compound	symmetry	system	functional	remark	ΔE_sub [eV]
magnesium acetylide	#136	Se replacing Mg, sublattice concentration 1/16	BLYP	doubtful: it includes the strain energy of another functional's geometry	5.46